Task: estimate the r²SCAN result for a neutral Ru-on-Zn antisite in Hf4Ru5Zn (P4/mmm) (40-atom cell).
Answer: average outward movement of the atoms coordinating the defect site 0.002 Å and max. displacement of host atoms 0.033 Å

Q: What does HSE06 give for niobium replacing cobalt in Co3Si (P63/mmc) (1 in every 18 substituted)?
A: The substitution energy is -0.65 eV.

Task: estimate the PBEsol+D3(BJ) result for wurtzite-derived Mg2SbN3 (Cmc21) (remark: doubtful: it includes the strain energy of another functional's geometry).
Answer: heat of formation -0.61 eV/atom

Task: estimate the r²SCAN result for a neutral vacancy on the iridium sublattice in AsIrOY (P4/nmm) (supercell of 32 atoms).
Answer: near-Fermi-level density of states (DOS, window half-width ≈ 0.4 eV) 0.294 states/eV per atom

Task: estimate the PET-OMAD-S (machine-learned potential) result for tellurium replacing selenium in S6Se2Sn3Ti (C2) (1 in every 4 substituted).
Answer: substitution energy 0.49 eV

Task: estimate the r²SCAN result for CaLa9Y2 (P4/mmm).
Answer: length of lattice vector a 5.281 Å and lattice constant c 15.91 Å

Task: estimate the HSE06 result for a neutral indium-on-barium antisite in Ag4Ba2InSn3 (P-4m2) (30-site supercell, all Δμ = 0 relative to the elemental phases) (remark: doubtful: it includes the strain energy of another functional's geometry).
Answer: E_f 2.84 eV

Q: What does r2SCAN+rVV10 give for fluorine replacing oxygen (site 2 of 2) in a sheet of Br2CoO3Sb2 (1 in every 12 substituted) (remark: not the ground state; doubtful)?
A: The workfunction is 3.77 eV.

Task: estimate the v2-sregTM result for the (110) surface of TaW4Ir5 (P4/mmm) (5.9 Å film).
Answer: near-Fermi-level density of states (DOS, window half-width ≈ 0.2 eV) 0.961 states/eV per atom

Q: What does SevenNet-0 (machine-learned potential) give for OSc3 (P6322) (remark: without LO-TO splitting)?
A: The highest-frequency Γ mode without LO–TO splitting is 265 cm⁻¹.

Q: What does PET-OMat-S (machine-learned potential) give for a neutral vacancy on the indium sublattice (site 2 of 6) in GaIn3S2Se2 (P3m1) (48-site supercell, all Δμ = 0 relative to the elemental phases) (remark: doubtful: it includes the strain energy of another functional's geometry)?
A: The E_f is 1.72 eV.

Task: estimate the HISS result for the FeMn4Ta5(101) surface (P4/mmm) (8.9 Å thick film).
Answer: workfunction 3.97 eV

Q: What does r²SCAN give for arsenic replacing indium in InNTi2 (P63/mmc) (doped with 25% arsenic)?
A: The length of lattice vector a is 3.111 Å, the lattice constant c is 13.35 Å, the avg. dopant–NN distance (12 neighbors) is 2.844 Å and the volume change per atom is -2.145 %.

Task: estimate the PBEsol result for iridium replacing platinum (next to 2 Ag and 10 Pt) in Ag3Pt13 (P-6m2) (1 in every 26 substituted).
Answer: length of lattice vector a 5.534 Å, lattice constant c 9.200 Å, avg. dopant–NN distance (12 neighbors) 2.773 Å and volume change per atom -0.205 %

Task: estimate the MVS result for a neutral Co vacancy (next to 6 Co, 2 Ru and 4 Ta) in Ta2Ru3Co3 (P4mm) (32-atom cell).
Answer: near-Fermi-level density of states (DOS, window half-width ≈ 0.4 eV) 1.143 states/eV per atom

Task: estimate the rev-vdW-DF2 result for Ge4SnTe5 (Cm).
Answer: m_h* (harmonic average over directions) 0.059 mₑ

Task: estimate the PBEsol result for cadmium replacing palladium in Ni7Pd (Fm-3m) (1 in every 4 substituted).
Answer: length of lattice vector a 7.078 Å, avg. dopant–NN distance (12 neighbors) 2.531 Å and volume change per atom 0.879 %

Task: estimate the HISS result for the Al5Ru6Ti(010) surface (Cmmm) (19.0 Å thick film).
Answer: workfunction 4.78 eV

Task: estimate the vdW-DF3-opt1 result for HfTaZr (P3m1).
Answer: average volume per atom 20.2 Å³/atom

Task: estimate the PBEsol result for a neutral interstitial carbon atom in GaRh5Y6 (C2/m) (supercell of 24 atoms).
Answer: near-Fermi-level density of states (DOS, window half-width ≈ 0.4 eV) 0.516 states/eV per atom

Q: What does vdW-DF3-opt2 give for a neutral vacancy on the aluminum sublattice (site 2 of 2) in Al3HfZr12 (P4/mmm) (32-site supercell, all Δμ = 0 relative to the elemental phases) (remark: doubtful: it includes the strain energy of another functional's geometry)?
A: The E_f is 3.46 eV.

Task: estimate the r2SCAN+rVV10 result for Al2CrCu (P4/mmm).
Answer: near-Fermi-level density of states (DOS, window half-width ≈ 0.4 eV) 0.454 states/eV per atom, spin polarisation of the electronic states near the Fermi level 14.68 % and maximum spin magnetic moment on a single atom 2.619 μ_B

Q: What does r²SCAN give for Ca3NZn (Pm-3m)?
A: The near-Fermi-level density of states (DOS, window half-width ≈ 0.4 eV) is 0.572 states/eV per atom.

Task: estimate the HSE06 result for a neutral vacancy on the francium sublattice (next to 4 F and 2 H) in F4Fr5H (I4/m) (supercell of 30 atoms).
Answer: average outward movement of the atoms coordinating the defect site 0.379 Å and max. displacement of host atoms 0.416 Å

Task: estimate the HSE06 result for the Cd3SSe2(10-10) surface (P63mc) (11.0 Å thick film).
Answer: calculated electronic band gap 2.04 eV

Q: What does HSE06 give for the (11-20) surface of Li4ZnN2 (R-3m) (9.0 Å film)?
A: The calculated smallest valence-to-conduction band gap at the same k-point is 2.283 eV.

Q: What does HSE06 give for a neutral vacancy on the cobalt sublattice in Co4NbRh (F-43m) (supercell of 24 atoms)?
A: The near-Fermi-level density of states (DOS, window half-width ≈ 0.4 eV) is 0.395 states/eV per atom, the spin polarisation of the electronic states near the Fermi level is -37.68 %, the total magnetization of the cell is 30.29 μ_B and the maximum spin magnetic moment on a single atom is 2.182 μ_B.

Q: What does AM05 give for tin replacing germanium in Cu2GeO4 (C2/c) (1 in every 4 substituted)?
A: The total magnetization of the cell is 0.000 μ_B and the maximum spin magnetic moment on a single atom is 0.014 μ_B.

Q: What does HSE06 give for Pt2B (Pnnm)?
A: The near-Fermi-level density of states (DOS, window half-width ≈ 0.2 eV) is 0.171 states/eV per atom.

Q: What does SevenNet-0 (machine-learned potential) give for a neutral bismuth-on-palladium antisite (11-fold site) in AsBiPd5 (P4/mmm) (28-site supercell, all Δμ = 0 relative to the elemental phases)?
A: The E_f is 1.52 eV.

Q: What does r2SCAN-L give for a neutral Pt vacancy (site 2 of 7) in Rh3Pt13 (Amm2) (32-atom cell, Rh-rich) (remark: doubtful: it includes the strain energy of another functional's geometry)?
A: The E_f is 0.60 eV.

Task: estimate the r²SCAN result for BiCu2O4 (I41/a) (remark: doubtful).
Answer: average volume per atom 11.6 Å³/atom